* (3 1 0)-oriented Ba3 Ca1 O12 Ti4 surface (space group No. 107): band alignment in G0W0 (on r2SCAN's bands) G0W0 ionization potential 6.64 eV, EA (G0W0, most stable surface) 2.92 eV
* (0 0 1)-oriented Ba1 O2 Pb1 surface (space group No. 15), atoms: as cut, against: Si: band alignment in G0W0 (on r2SCAN's bands) G0W0 ionization potential 4.63 eV, G0W0 electron affinity 1.74 eV, Ec − Ec(Si) at the G_0W_0 level 2.88 eV, G0W0 valence band offset (hole barrier from silicon) -1.31 eV, G₀W₀ limiting barrier height for carriers from silicon -1.31 eV